With PBEsol, we obtain for O substituting for N at the Σ3 (112)[1-10] symmetric tilt grain boundary in rock-salt TiN (one solute atom per 0.88 nm²) (remark: not checked against measurements) a segregation energy from a substitutional site in bulk TiN (negative if bound) (most stable site) of -0.69 eV.